Simulation summary

With HSE, we obtain for Ta2BiLaCa4O12 (P21, monoclinic) a calculated band gap of 5.06 eV.

With r2SCAN+rVV10, from the Fermi surface, we obtain for Bi3In4 (I-43d, cubic) a mean plasma frequency of 4.48 eV.

Calculations on SnCdKRb (Pmmn, orthorhombic) with r²SCAN yield a net magnetic moment of 0.00 μB per atom.

With r²SCAN, we obtain for RhLi2 (P6/mmm, hexagonal) (spin-orbit: if heavy) a phonon-limited resistivity at 300 K along the best direction of 1.64 μΩ cm, a ratio of the highest to the lowest resistivity by direction of 20.32, a phonon-limited resistivity at 77 K by Ziman's formula in r2SCAN, with any correction for spin-orbit coupling of 0.68 μΩ cm, a rise of the phonon-limited resistivity with temperature at 300 K in r2SCAN, with any correction for spin-orbit coupling of 0.374 % per K, a Drude lifetime of the electrons at 300 K in r2SCAN, with any correction for spin-orbit coupling of 29.3 fs and a plasma energy in r2SCAN, with any correction for spin-orbit coupling of 6.11 eV.

With anisotropic Eliashberg theory in r2SCAN, we obtain for Zr7N6H2 (R-3m) a superconducting temperature by anisotropic Eliashberg theory in r2SCAN of 8.4 K.

Calculations on Ga2MgGeN4 (Pmn21, orthorhombic) (temperature: 300) with Boltzmann equation in r2SCAN yield a mean lattice thermal conductivity at 300 K by the Boltzmann equation in r2SCAN of 93.22 W/(m K), a lattice thermal conductivity in r2SCAN at 300 K in the worst direction of 89.9 W/(m K), a ratio of the best direction's lattice thermal conductivity to the worst's at 300 K by the Boltzmann equation in r2SCAN of 1.09, a mean width of the phonons, as a share of their frequency, at 300 K by the Boltzmann equation in r2SCAN of 0.44 % and a share of the lattice thermal conductivity that is tunnelling between modes at 300 K by the Boltzmann equation in r2SCAN of 0.17 %.

With r²SCAN, we obtain for Mn3LuB2 (P6/mmm, hexagonal) a density of 8.42 g/cm³, an energy above competing phases of 48 meV/atom, a cohesive energy of 4.75 eV/atom and a states at Fermi level of 0.49 per eV per atom.

Calculations on TcMo2(102) (P42/mmc, tetragonal) with r2SCAN+rVV10 yield a surface energy of 3.54 J/m².

With r2SCAN with the coupling to phonons, we obtain for Ti5C4H (P3m1, trigonal) a Sommerfeld coefficient γ in r2SCAN, with any correction for spin-orbit coupling of 8.34 mJ/(mol K²).

With SCAN, we obtain for Sc3Os4Sn (Im-3m) a net magnetic moment of 0.00 μB per atom.

Calculations on Sc2SiBSe(11-22) (P-6m2, hexagonal) with r²SCAN yield a surface energy of 1.36 J/m².

With HSE, we obtain for NbRbS2 (P63/mmc, hexagonal) a calculated band gap of 1.01 eV.

Calculations on InNb2Zr2 (P4/nmm, tetragonal) with anisotropic Eliashberg theory in PBEsol yield a superconducting temperature by anisotropic Eliashberg theory of 7.9 K.

Calculations on BaSb2B2O7 (R32, rhombohedral) with r2SCAN+rVV10 yield a formation energy of -2.32 eV per atom.

Calculations on the (110) surface of CdGaAlSiAs4 (P2221) with r²SCAN yield a surface energy of 0.69 J/m².

With r²SCAN, we obtain for OsRuMnV (F-43m, cubic) a volume of 13.6 Å³ per atom.

With r2SCAN, for the best-conducting or the mean polarisation, we obtain for Ga11SiO18 (Cm, monoclinic) a photon energy at which transitions between bands give an ε2 of 1 for the best-conducting or the mean polarisation of 5.96 eV and an energy of the lowest plasmon for the best-conducting or the mean polarisation of 1.40 eV.

With r²SCAN, we obtain for Ta4Sr3KO12(112) (P4/mmm, tetragonal) a surface energy of 1.35 J/m².

Calculations on SnP (R-3m, rhombohedral) with r²SCAN yield a density of 5.35 g/cm³, a cohesive energy of 3.30 eV/atom and a states at Fermi level of 0.422 per eV per atom. In experiments on SnP (hexagonal), the density is 4.98 g/cm³ (298 K).

Calculations on Cr2U2C3(001) (C2/m, monoclinic) (NSP calculation) with GGA-PBEsol yield a surface energy of 2.80 J/m².

Calculations on UBa2O5 (C2/c, monoclinic) (temperature: 600) with Boltzmann equation in PET-OMat, on a structure that the potential relaxed and DFT didn't yield a share of the lattice thermal conductivity that is tunnelling between modes at 600 K by the Boltzmann equation in a learned potential of 24.00 %, a share of the heat-carrying phonons' scattering that is by four-phonon collisions at 600 K by the Boltzmann equation in a learned potential of 9.0 %, a free path beyond which half of the heat is carried at 600 K by the Boltzmann equation in a learned potential of 10.9 nm, a lattice thermal conductivity along a at 600 K by the Boltzmann equation in a learned potential of 1.59 W/(m K), a lattice thermal conductivity along b at 600 K by the Boltzmann equation in a learned potential of 1.50 W/(m K) and a lattice thermal conductivity along c at 600 K by the Boltzmann equation in a learned potential of 1.69 W/(m K).

Calculations on PdTl2As4Se6S2 (C2/m, monoclinic) with HSE yield a calculated least direct gap of 1.75 eV and a calculated band gap with spin-orbit coupling of 1.58 eV.

Calculations on O3-NaRhO2 (R-3m) with r²SCAN yield a shear modulus of 76 GPa and a Young's modulus of 192 GPa.

Calculations on CsAlTe2 (I4/mcm) with r2SCAN+rVV10 yield a net magnetic moment of 0.00 μB per atom.